At the HSE06 with spin–orbit coupling level, Bi<sub>3</sub>InS<sub>6</sub> [No. 36] shows a S (undoped, τ ∝ 1/DOS, 900 K) of -651 μV/K.